DFT results

[r²SCAN] PdGe4 (Ccce, No. 68): interband imaginary permittivity ε″ at 0.5 eV = 106, interband imaginary permittivity ε″ at 0.75 eV = 88, interband imaginary permittivity ε″ at 1 eV = 69, interband imaginary permittivity ε″ at 1.25 eV = 59, interband imaginary permittivity ε″ at 1.5 eV = 47, interband imaginary permittivity ε″ at 2 eV = 36
[r²SCAN] CaMgGa4 (Immm, No. 71): interband imaginary permittivity ε″ at 0.5 eV = 20, interband imaginary permittivity ε″ at 0.75 eV = 13, interband imaginary permittivity ε″ at 1 eV = 26, interband imaginary permittivity ε″ at 1.25 eV = 28, interband imaginary permittivity ε″ at 1.5 eV = 32, interband imaginary permittivity ε″ at 2 eV = 46
[r²SCAN] L12 TaRh3 (Pm-3m): interband imaginary permittivity ε″ at 0.5 eV = 13, interband imaginary permittivity ε″ at 0.75 eV = 21, interband imaginary permittivity ε″ at 1 eV = 41, interband imaginary permittivity ε″ at 1.25 eV = 34, interband imaginary permittivity ε″ at 1.5 eV = 29, interband imaginary permittivity ε″ at 2 eV = 41
[r2SCAN+rVV10] Sn6As2TeSe3 (C2/m, No. 12): interband imaginary permittivity ε″ at 0.5 eV = 24, interband imaginary permittivity ε″ at 0.75 eV = 4.6, interband imaginary permittivity ε″ at 1 eV = 1.8, interband imaginary permittivity ε″ at 1.25 eV = 7.6, interband imaginary permittivity ε″ at 1.5 eV = 32, interband imaginary permittivity ε″ at 2 eV = 54
[r²SCAN] BaAl2Si2 (Pnma): interband imaginary permittivity ε″ at 0.5 eV = 4.8, interband imaginary permittivity ε″ at 0.75 eV = 3.1, interband imaginary permittivity ε″ at 1 eV = 3.6, interband imaginary permittivity ε″ at 1.25 eV = 4.9, interband imaginary permittivity ε″ at 1.5 eV = 7.4, interband imaginary permittivity ε″ at 2 eV = 19
[r²SCAN] Ca3AgAu6Ge4 (Imm2, No. 44): interband imaginary permittivity ε″ at 3 eV = 15, interband imaginary permittivity ε″ at 5 eV = 5.0
[r²SCAN] LaAgAl2 (R-3m, No. 166): interband imaginary permittivity ε″ at 0.5 eV = 81, interband imaginary permittivity ε″ at 0.75 eV = 44, interband imaginary permittivity ε″ at 1 eV = 32, interband imaginary permittivity ε″ at 1.25 eV = 27, interband imaginary permittivity ε″ at 1.5 eV = 31, interband imaginary permittivity ε″ at 2 eV = 25
[r²SCAN] Hf4MnZn3 (P4/mmm, No. 123): interband imaginary permittivity ε″ at 3 eV = 19, interband imaginary permittivity ε″ at 5 eV = 9.4
[r²SCAN] Pd5Sn (C2/m): interband imaginary permittivity ε″ at 0.5 eV = 77, interband imaginary permittivity ε″ at 0.75 eV = 60, interband imaginary permittivity ε″ at 1 eV = 43, interband imaginary permittivity ε″ at 1.25 eV = 34, interband imaginary permittivity ε″ at 1.5 eV = 26, interband imaginary permittivity ε″ at 2 eV = 18
[r²SCAN] Hf4PS5 (C2/m, No. 12): interband imaginary permittivity ε″ at 0.5 eV = 6.1, interband imaginary permittivity ε″ at 0.75 eV = 1.6, interband imaginary permittivity ε″ at 1 eV = 8.4, interband imaginary permittivity ε″ at 1.25 eV = 13, interband imaginary permittivity ε″ at 1.5 eV = 8.6, interband imaginary permittivity ε″ at 2 eV = 11
[r²SCAN] Ca2PdAu3Ga4 (P-4m2, No. 115): interband imaginary permittivity ε″ at 0.5 eV = 87, interband imaginary permittivity ε″ at 0.75 eV = 74, interband imaginary permittivity ε″ at 1 eV = 43, interband imaginary permittivity ε″ at 1.25 eV = 25, interband imaginary permittivity ε″ at 1.5 eV = 20, interband imaginary permittivity ε″ at 2 eV = 14
[r²SCAN] Ru3ZnAl4 (P4/mmm, No. 123): interband imaginary permittivity ε″ at 3 eV = 9.5, interband imaginary permittivity ε″ at 5 eV = 8.0